Relaxed structures from a DFT study of AlCl3 adsorbed on Al-terminated RuAl(100) precovered with 2.5 acac per nm²

They can include metastable forms and reference structures, such as a clean host or a free molecule. Learned potentials proposed many of the starting structures, and made any amorphous part.

A slab (Al73C20Cl3H28O8Ru54), relaxed in rev-vdW-DF2 with the first 72 atoms held:
186
Lattice="12.6974 0 0 0 12.6974 0 0 0 30" pbc="T T F"
Al 0 0 6
Al 4.233 0 6
Al 8.465 0 6
Al 2.116 2.116 6
Al 6.349 2.116 6
Al 10.581 2.116 6
Al 0 4.233 6
Al 4.233 4.233 6
Al 8.465 4.233 6
Al 2.116 6.349 6
Al 6.349 6.349 6
Al 10.581 6.349 6
Al 0 8.465 6
Al 4.233 8.465 6
Al 8.465 8.465 6
Al 2.116 10.581 6
Al 6.349 10.581 6
Al 10.581 10.581 6
Ru 2.116 0 7.496
Ru 6.349 0 7.496
Ru 10.581 0 7.496
Ru 0 2.116 7.496
Ru 4.233 2.116 7.496
Ru 8.465 2.116 7.496
Ru 2.116 4.233 7.496
Ru 6.349 4.233 7.496
Ru 10.581 4.233 7.496
Ru 0 6.349 7.496
Ru 4.233 6.349 7.496
Ru 8.465 6.349 7.496
Ru 2.116 8.465 7.496
Ru 6.349 8.465 7.496
Ru 10.581 8.465 7.496
Ru 0 10.581 7.496
Ru 4.233 10.581 7.496
Ru 8.465 10.581 7.496
Al 0 0 8.993
Al 4.233 0 8.993
Al 8.465 0 8.993
Al 2.116 2.116 8.993
Al 6.349 2.116 8.993
Al 10.581 2.116 8.993
Al 0 4.233 8.993
Al 4.233 4.233 8.993
Al 8.465 4.233 8.993
Al 2.116 6.349 8.993
Al 6.349 6.349 8.993
Al 10.581 6.349 8.993
Al 0 8.465 8.993
Al 4.233 8.465 8.993
Al 8.465 8.465 8.993
Al 2.116 10.581 8.993
Al 6.349 10.581 8.993
Al 10.581 10.581 8.993
Ru 2.116 0 10.489
Ru 6.349 0 10.489
Ru 10.581 0 10.489
Ru 0 2.116 10.489
Ru 4.233 2.116 10.489
Ru 8.465 2.116 10.489
Ru 2.116 4.233 10.489
Ru 6.349 4.233 10.489
Ru 10.581 4.233 10.489
Ru 0 6.349 10.489
Ru 4.233 6.349 10.489
Ru 8.465 6.349 10.489
Ru 2.116 8.465 10.489
Ru 6.349 8.465 10.489
Ru 10.581 8.465 10.489
Ru 0 10.581 10.489
Ru 4.233 10.581 10.489
Ru 8.465 10.581 10.489
Al 8.479 0.007 11.978
Al 12.693 0.007 11.988
Al 2.108 2.084 11.955
Al 6.363 2.125 11.955
Al 10.585 2.112 11.976
Al 8.471 4.229 11.994
Al 12.665 4.223 11.966
Al 4.255 4.251 11.956
Al 6.349 6.344 11.976
Al 10.566 6.347 11.961
Al 2.133 6.37 11.972
Al 0.007 8.481 11.961
Al 4.228 8.465 11.965
Al 8.459 8.462 11.961
Al 2.105 10.575 11.992
Al 6.345 10.57 11.963
Al 10.587 10.593 11.971
Al 4.228 12.687 11.956
Ru 2.104 4.215 13.405
Ru 0.036 2.135 13.537
Ru 4.22 2.141 13.457
Ru 8.468 2.113 13.541
Ru 6.349 4.254 13.545
Ru 0.018 6.332 13.47
Ru 4.234 6.335 13.534
Ru 8.445 6.331 13.547
Ru 6.347 8.436 13.523
Ru 2.111 8.455 13.546
Ru 10.577 8.497 13.498
Ru 4.206 10.579 13.54
Ru 8.483 10.602 13.531
Ru 2.101 12.694 13.536
Ru 6.368 12.692 13.502
Ru 10.591 12.677 13.549
Ru 10.592 4.237 13.559
Ru 12.687 10.609 13.554
Al 4.233 0.035 14.731
Al 6.325 2.125 14.733
Al 10.6 6.373 14.739
Al 12.689 8.451 14.747
Al 6.349 10.567 14.748
Al 10.608 2.105 14.759
Al 4.176 4.239 14.84
Al 4.223 8.444 14.767
Al 8.471 8.466 14.759
Al 0.013 0.033 14.949
Al 8.48 0.007 14.94
Al 2.141 2.13 14.907
Al 8.465 4.218 14.946
Al 2.112 6.279 14.934
Al 0.049 4.256 14.97
Al 6.335 6.328 14.968
Al 2.075 10.583 14.953
Al 10.587 10.594 14.96
O 2.463 2.326 16.674
O 0.563 4.56 16.656
O 8.284 12.67 16.747
O 0.106 0.144 16.785
O 8.38 4.204 16.76
C 1.721 5.384 16.827
O 6.33 6.291 16.792
O 1.991 10.618 16.786
O 10.502 10.641 16.782
C 3.261 3.294 17.148
H 5.013 2.031 17.229
C 2.955 4.645 17.174
H 0.577 7.091 17.53
H 3.733 5.268 17.631
C 0.763 0.464 17.84
H 4.451 10.57 17.755
C 2.441 11.268 17.811
C 4.487 2.774 17.859
C 1.416 6.461 17.87
H 0.258 2.532 17.972
C 8.398 4.468 18.013
C 6.591 6.233 18.048
H 2.285 7.12 18.043
C 10.503 11.025 18.007
C 8.506 12.581 18.009
H 5.188 3.573 18.141
Cl 10.328 7.205 18.123
C 1.885 12.443 18.321
H 7.292 1.583 18.51
H 10.454 4.157 18.47
C 3.627 10.64 18.49
C 0.228 1.63 18.613
H 9.465 2.696 18.582
C 7.522 5.367 18.646
H 6.114 8.238 18.589
H 11.802 9.394 18.551
C 9.576 11.891 18.604
H 4.755 7.111 18.728
H 12.559 10.934 18.676
H 6.524 0.016 18.786
H 4.173 2.238 18.772
C 9.473 3.774 18.804
H 1.122 6.003 18.834
H 3.378 9.607 18.781
C 7.48 0.562 18.877
H 11.869 1.435 18.867
C 5.838 7.216 18.903
C 11.592 10.437 18.87
H 2.354 0.15 19.218
H 3.967 11.199 19.371
H 0.797 1.825 19.532
H 7.637 5.468 19.725
H 9.654 11.992 19.687
H 7.769 0.591 19.934
H 9.375 3.93 19.886
H 11.403 10.548 19.95
H 6.053 7.104 19.972
Al 10.643 8.13 19.978
Cl 8.969 8.959 20.929
Cl 12.337 7.701 21.13
